DFT results

compound, symmetry, theory, result
Bi2(SeO3)3, P21/c, DFT-r2SCAN, Bi 6s orbital occupancy per atom 1.9; occupied Bi 6s band centre relative to the VBM -7.95 eV; Bi 6p orbital occupancy per atom 1.3; occupied Bi 6p band centre relative to the VBM -3.82 eV; Se 4p orbital occupancy per atom 2.1; occupied Se 4p band centre relative to the VBM -4.74 eV
YbCuPb, P63/mmc, DFT-r2SCAN, enthalpy of formation -0.38 eV atom⁻¹
GdNi2As2, I4/mmm, DFT-r2SCAN, interband ε_2 at 0.5 eV 40; interband ε_2 at 0.75 eV 46; interband ε_2 at 1 eV 37; interband ε_2 at 1.25 eV 23; interband ε_2 at 1.5 eV 19; interband ε_2 at 2 eV 15
MgInCrO4, P4122, r2SCAN+U, mean Bader charge on magnesium atoms 1.75 e; mean Bader charge on indium atoms 1.86 e; mean Bader charge on chromium atoms 1.87 e; mean Bader charge on oxygen atoms -1.37 e
Ba2PdAu, P21/m, DFT-r2SCAN, mean Bader charge on barium atoms 1.18 e; mean Bader charge on palladium atoms -1.20 e; mean Bader charge on gold atoms -1.17 e
geigerite Mn5(HAsO4)2(AsO4)2·10H2O, -, DFT-HSE06, maximum absolute site-projected moment within Mn spheres 4.32 μB
BaHfSi2O7, C2, DFT-r2SCAN, mean Bader charge on barium atoms 1.62 e; mean Bader charge on hafnium atoms 2.79 e; mean Bader charge on silicon atoms 3.32 e; mean Bader charge on oxygen atoms -1.58 e
BaAg2CrSe4, I222, r2SCAN+rVV10, DOS at E_F 0.15 per eV per atom
TmCoSn, Pnma, DFT-r2SCAN, enthalpy of formation -0.50 eV atom⁻¹
Mg3AlSn2, Cmmm, DFT-r2SCAN, product of resistivity and electron mean free path along the least favourable axis 10.8 ×10⁻¹⁶ Ω m²
K5PuO6, C2/m, DFT-r2SCAN, μ_0M_s 0.055 T
K3Cu3Nb2S8, C2/c, r2SCAN+rVV10, electron mass parallel to the b-axis 1.9 m_e; electron effective mass along a direction 16° from the reciprocal axis c* 8.1 m_e; electron effective mass at 16° from the a axis 21 m_e
Fe2IrGe, F-43m, DFT-r2SCAN, enthalpy of formation -0.14 eV atom⁻¹
La4Ir2Ag5, P2/m, DFT-r2SCAN, first-neighbor distance r(Ag–Ag) 2.77 Å; nearest-neighbour Ir–Ag distance 2.81 Å; nearest-neighbour La–Ir distance 2.82 Å
Ca3PaPu2N6, C2/m, DFT-r2SCAN, product of resistivity and electron mean free path along the least favourable axis 153 ×10⁻¹⁶ Ω m²; spin polarisation of the current 100 %
C11H15NO2, P21, r2SCAN+rVV10, electron band mass 3.90 m_e
Sc2PdPt3Si4, P-4m2, DFT-r2SCAN, DOS at E_F 0.48 per eV per atom
GdGa, Cmcm, DFT-r2SCAN, ε_1 at 633 nm 2.0; imaginary part of the dielectric function at 633 nm 13
NaSrBiSe3, P21/m, r2SCAN+rVV10, effective mass of holes in the b direction 1.2 m_e; [10−1] hole mass 1.3 m_e; effective mass of holes at an angle of 19° to [101] 3.8 m_e
Sc2PdCu2, I4/mmm, DFT-r2SCAN, first-neighbor distance r(Cu–Cu) 2.63 Å; nearest-neighbour Sc–Cu distance 2.67 Å; nearest-neighbour Sc–Pd distance 2.84 Å
Na3V(AsO4)(CO3), P21/m, r2SCAN+U, mean Bader charge on sodium atoms 0.89 e; mean Bader charge on vanadium atoms 1.55 e; mean Bader charge on carbon atoms 2.33 e; mean Bader charge on arsenic atoms 2.79 e; mean Bader charge on oxygen atoms -1.33 e
Sr(HF2)F, P21/c, DFT-r2SCAN, enthalpy of formation -3.19 eV atom⁻¹
C18H11ClN2S, P-1, DFT-HSE06, calculated band-gap energy 3.57 eV
La2MnSb4, P-4m2, r2SCAN+rVV10, enthalpy of formation -0.92 eV atom⁻¹